Simulation summary

| compound | symmetry | case | method | relative weight of four-phonon processes in the scattering of heat-conducting phonons at 100 K (r2SCAN+U Boltzmann transport) [%] | phonon mean free path at 50% cumulative lattice thermal conductivity at 100 K (BTE, r2SCAN+U) [nm] |
|---|---|---|---|---|---|
| V2O5 | C2/m | temperature: 100 | r2SCAN+U | 17.6 | 27.6 |